1. dihafnium sulfide [P-3m1]: r2SCAN electron-phonon coupling strength 0.21, relative contribution of the three lowest phonon branches to λ 42 %, T<sub>c</sub> 0.00 K, anisotropic superconducting transition temperature 0.00 K, renormalized Sommerfeld coefficient γ<sub>0</sub>(1 + λ<sub>ep</sub>) 2.0 mJ/(K² mol of formula units), total DOS at the Fermi level (both spins) 0.23 per eV per atom
2. intermetallic YMgCu<sub>4</sub> [F-43m]: r2SCAN electron-phonon coupling strength 0.25, relative contribution of the three lowest phonon branches to λ 29 %, T<sub>c</sub> 0.00 K, anisotropic superconducting transition temperature 0.00 K, renormalized Sommerfeld coefficient γ<sub>0</sub>(1 + λ<sub>ep</sub>) 6.9 mJ/(K² mol of formula units), total DOS at the Fermi level (both spins) 0.39 per eV per atom
3. intermetallic CaAg<sub>2</sub> [Imma]: r2SCAN electron-phonon coupling strength 0.19, relative contribution of the three lowest phonon branches to λ 39 %, T<sub>c</sub> 0.00 K, anisotropic superconducting transition temperature 0.00 K, renormalized Sommerfeld coefficient γ<sub>0</sub>(1 + λ<sub>ep</sub>) 2.9 mJ/(K² mol of formula units), total DOS at the Fermi level (both spins) 0.34 per eV per atom
4. intermetallic RhAuZn<sub>2</sub> [P4/mmm]: PBEsol+SOC electron-phonon coupling strength 0.15, relative contribution of the three lowest phonon branches to λ 47 %, T<sub>c</sub> 0.00 K, anisotropic superconducting transition temperature 0.00 K, renormalized Sommerfeld coefficient γ<sub>0</sub>(1 + λ<sub>ep</sub>) 2.0 mJ/(K² mol of formula units), total DOS at the Fermi level (both spins) 0.19 per eV per atom
5. intermetallic Sc<sub>4</sub>RhPd<sub>3</sub> [P4/mmm]: r2SCAN electron-phonon coupling strength 0.35, relative contribution of the three lowest phonon branches to λ 31 %, T<sub>c</sub> 0.00 K, anisotropic superconducting transition temperature 0.00 K, renormalized Sommerfeld coefficient γ<sub>0</sub>(1 + λ<sub>ep</sub>) 16 mJ/(K² mol of formula units), total DOS at the Fermi level (both spins) 0.61 per eV per atom
6. ScZr<sub>3</sub>N<sub>4</sub> (scandium zirconium nitride) [Pm-3m]: r2SCAN electron-phonon coupling strength 0.60, relative contribution of the three lowest phonon branches to λ 17 %, T<sub>c</sub> 5.6 K, anisotropic superconducting transition temperature 6.3 K, McMillan superconducting critical temperature 6.3 K, superconducting transition temperature from the Allen–Dynes formula 6.5 K
7. intermetallic LaYMg<sub>2</sub>Ag<sub>4</sub> [R-3m]: r2SCAN electron-phonon coupling strength 0.73, relative contribution of the three lowest phonon branches to λ 52 %, T<sub>c</sub> 2.0 K, anisotropic superconducting transition temperature 2.2 K, McMillan superconducting critical temperature 2.3 K, superconducting transition temperature from the Allen–Dynes formula 2.4 K
8. intermetallic Li<sub>2</sub>AgSn<sub>2</sub> [I4<sub>1</sub>/amd]: r2SCAN electron-phonon coupling strength 0.30, relative contribution of the three lowest phonon branches to λ 22 %, T<sub>c</sub> 0.00 K, anisotropic superconducting transition temperature 0.00 K, renormalized Sommerfeld coefficient γ<sub>0</sub>(1 + λ<sub>ep</sub>) 3.5 mJ/(K² mol of formula units), total DOS at the Fermi level (both spins) 0.23 per eV per atom
9. intermetallic MgZr<sub>2</sub> [R-3m]: r2SCAN electron-phonon coupling strength 0.54, relative contribution of the three lowest phonon branches to λ 79 %, T<sub>c</sub> 1.3 K, anisotropic superconducting transition temperature 1.3 K, McMillan superconducting critical temperature 1.4 K, superconducting transition temperature from the Allen–Dynes formula 1.5 K
10. intermetallic SrPdSn<sub>3</sub> [I4mm]: PBEsol+SOC electron-phonon coupling strength 0.40, relative contribution of the three lowest phonon branches to λ 37 %, T<sub>c</sub> 0.16 K, anisotropic superconducting transition temperature 0.17 K, McMillan superconducting critical temperature 0.19 K, superconducting transition temperature from the Allen–Dynes formula 0.19 K
11. intermetallic Pr<sub>2</sub>Ni<sub>2</sub>In [P4/mbm]: r2SCAN electron-phonon coupling strength 0.52, relative contribution of the three lowest phonon branches to λ 16 %, critical temperature for superconductivity with the 4f electrons treated as nonmagnetic 0.99 K, superconducting transition temperature from an anisotropic calculation without 4f moments 1.0 K, superconducting transition temperature from the McMillan equation without 4f moments 1.1 K, critical temperature T<sub>c</sub> from the Allen–Dynes formula with the 4f electrons treated as nonmagnetic 1.1 K
12. ThCr2Si2-type BaRh2As2 [I4/mmm]: r2SCAN electron-phonon coupling strength 0.52, relative contribution of the three lowest phonon branches to λ 32 %, T<sub>c</sub> 1.1 K, anisotropic superconducting transition temperature 1.5 K, McMillan superconducting critical temperature 1.3 K, superconducting transition temperature from the Allen–Dynes formula 1.3 K
13. SrPt2Si [P6222]: r2SCAN electron-phonon coupling strength 0.44, relative contribution of the three lowest phonon branches to λ 21 %, T<sub>c</sub> 0.39 K, anisotropic superconducting transition temperature 0.45 K, McMillan superconducting critical temperature 0.49 K, superconducting transition temperature from the Allen–Dynes formula 0.50 K
14. intermetallic NbMoNi<sub>6</sub> [Pmm2]: r2SCAN electron-phonon coupling strength 0.26, relative contribution of the three lowest phonon branches to λ 19 %, T<sub>c</sub> 0.00 K, anisotropic superconducting transition temperature 0.00 K, renormalized Sommerfeld coefficient γ<sub>0</sub>(1 + λ<sub>ep</sub>) 15 mJ/(K² mol of formula units), total DOS at the Fermi level (both spins) 0.65 per eV per atom
15. YCu2Si2 [I4/mmm]: r2SCAN electron-phonon coupling strength 0.22, relative contribution of the three lowest phonon branches to λ 27 %, T<sub>c</sub> 0.00 K, anisotropic superconducting transition temperature 0.00 K, renormalized Sommerfeld coefficient γ<sub>0</sub>(1 + λ<sub>ep</sub>) 3.4 mJ/(K² mol of formula units), total DOS at the Fermi level (both spins) 0.23 per eV per atom
16. Hf4Al3 [P6/mmm]: r2SCAN electron-phonon coupling strength 0.20, relative contribution of the three lowest phonon branches to λ 21 %, T<sub>c</sub> 0.00 K, anisotropic superconducting transition temperature 0.00 K, renormalized Sommerfeld coefficient γ<sub>0</sub>(1 + λ<sub>ep</sub>) 6.5 mJ/(K² mol of formula units), total DOS at the Fermi level (both spins) 0.33 per eV per atom